DFT results

Pb$_{2}$CdSeTe$_{2}$ in #12, neutral cadmium vacancy (next to 6 Te), 36-site supercell; DFT (r2SCAN) (remark: doubtful: the cells may differ in a second way, such as a distortion that only some of them made, so their differences needn't come from the stated change); maximum host-atom displacement: 0.488 Å
Cd$_{3}$AsCl$_{2}$Br in #6, neutral interstitial chlorine, 28-site supercell; DFT (r2SCAN); maximum host-atom displacement: 2.499 Å
B$_{3}$NPAs in #8, neutral boron vacancy (next to 2 N), 24-site supercell; DFT (r2SCAN); maximum host-atom displacement: 0.270 Å
RbMgBiCl6 in P312, neutral H interstitial, 27-atom cell; DFT (r2SCAN); maximum host-atom displacement: 0.876 Å
Pb$_{2}$FeNbO$_{6}$ in #38, neutral interstitial oxygen, 30-site supercell; DFT-PBEsol (remark: not the ground state); maximum host-atom displacement: 0.975 Å
LaSi$_{2}$TaO$_{8}$ in #82, neutral interstitial silicon, 24-site supercell; DFT (r2SCAN); maximum host-atom displacement: 0.769 Å
W$_{3}$Ni$_{2}$N in #213, neutral nickel vacancy, 24-site supercell; DFT (r2SCAN); maximum host-atom displacement: 0.079 Å
HfPtS$_{2}$Se$_{2}$ in #156, neutral interstitial lithium, 24-site supercell; r²SCAN+D3(BJ); maximum host-atom displacement: 0.129 Å